Simulation summary

bare germanium (001) wafer surface, 2×1 reconstructed, reaction P (adatom) + Ge (top layer) → P (top layer) + Ge (adatom) (an adatom's exchange into the top layer), 2.56 nm² surface cell; rev-vdW-DF2//r2SCAN+rVV10 (remark: not checked against measurements); E_rxn: -0.25 eV